Computed values

Calculations on PbBiTe3 in P-31m, #162 (lattice fixed to that of GeBiTe3) with r2SCAN+D3(BJ) yield an average nearest-neighbor distance of 2.901 Å and a Pb-site bond length averaged over the 4 nearest neighbours of 2.846 Å.